Calculated properties

| Crystal | Symmetry | Case | Theory | Remark | Result | lab value |
|---|---|---|---|---|---|---|
| orthorhombic SnSe | No. 62 | - | rev-vdW-DF2 | - | hole effective mass (harmonic mean over directions) 0.249 m_0 | hole mass 0.15 m_e (orthorhombic, density-of-states) |
| wurtzite ZnSe | P63mc | - | GLLB-SC | - | hole effective mass (harmonic mean over directions) 0.288 m_0 | ZnSe (zincblende, F-43m): hole mass 0.6 m_e |
| AlB$_{5}$N$_{3}$P$_{3}$ | No. 38 | - | PBE+D3(BJ) | - | hole effective mass (harmonic mean over directions) 0.192 m_0 | - |
| AgCuBr$_{2}$ | No. 160 | +2.25% strain applied along the [0001] axis | revPBE | - | hole effective mass (harmonic mean over directions) 0.941 m_0; energy relative to the unstrained structure 1.210 meV/atom; uniaxial stress (+ tensile, − compressive) 0.696 GPa | - |
| α-BaSnP$_{2}$O$_{8}$ | - | - | DFT (PBE) | doubtful | hole effective mass (harmonic mean over directions) 2.395 m_0 | - |
| WMoS2Se2 | P3m1 | +2% uniaxial strain along [11-20], other dimensions held | DFT-LDA | - | hole effective mass (harmonic mean over directions) 0.723 m_0; energy relative to the unstrained structure 4.931 meV/atom; uniaxial stress (+ tensile, − compressive) 4.193 GPa | - |
| Ge$_{3}$Si$_{13}$ | No. 8 | -2% strain applied along the [100] axis | AM05 | - | hole effective mass (harmonic mean over directions) 0.195 m_0 | - |
| GeSiO$_{4}$ | No. 5 | -0.5% strain applied along the [001] axis | DFT (PBEsol) | doubtful | hole effective mass (harmonic mean over directions) 4.410 m_0 | - |
| MgZnSc$_{4}$O$_{8}$ | No. 216 | - | DFT (PBE) | - | hole effective mass (harmonic mean over directions) 1.078 m_0; polycrystalline shear modulus in the Voigt-Reuss-Hill approximation 74.29 GPa; Young's modulus E in the Hill approximation 190.5 GPa; C11 221.0 GPa; C12 108.4 GPa | - |
| GeZnO$_{2}$ | No. 99 | - | rVV10 | doubtful | hole effective mass (harmonic mean over directions) 0.862 m_0 | - |
| InGa2AlSe4 | P3m1 | +1% biaxial strain in the (0001) plane | DFT-LDA | - | hole effective mass (harmonic mean over directions) 0.173 m_0 | - |
| HfZr$_{2}$SiO$_{8}$ | No. 82 | cell parameters taken from HfZr$_{2}$TiO$_{8}$ | DFT (PBE) | doubtful | hole effective mass (harmonic mean over directions) 2.304 m_0 | - |